Calculated properties

## KLiS2O7 (C2)
DFT-HSE06 results
calculated minimum direct energy gap: 7.34 eV
D_calc: 2.08 g/cc
energy relative to competing phases: 21 meV per atom

## CoRhGe (Pnma, #62)
the learned potential PET-OMATPES, at its own relaxed structure and not DFT's results
equilibrium volume predicted by a machine-learned interatomic potential: 12.91 Å³/atom
formation energy from a machine learning potential at its own optimized geometries: -0.274 eV/atom
ΔE_MLIP vs. competing phases (all phases MLIP-relaxed): 102 meV per atom

## CsLaO2 (P63/mmc, #194)
DFT-PBE results
D_calc: 5.86 g/cc
energy relative to competing phases: -46 meV per atom
cohesive energy: 5.35 eV/atom

## La2BeNiO5 (Imma)
r2SCAN+U results
largest atomic magnetic moment: 1.61 μ_B
μ_0M_s: 0.00 T
lowest energy among non-FM spin configurations, referenced to FM: -120.1 meV per magnetic atom

## Nb6O12I7 (C2/m, #12)
DFT-r2SCAN results
mean atomic volume: 26 Å³/atom

## Sr4Be3Si5 (P-6m2, #187), without spin polarization
DFT-r2SCAN results
ΔEf: -0.4 eV/atom

## WFeC (Pnma), no spin
DFT-r2SCAN results
D_calc: 13.83 g/cc
cohesive energy: 6.42 eV/atom
DOS at the Fermi level: 0.825 per eV per atom

## LuPaO4 (P4/mmm, #123)
DFT-HSE06 results
calculated minimum direct energy gap: 4.20 eV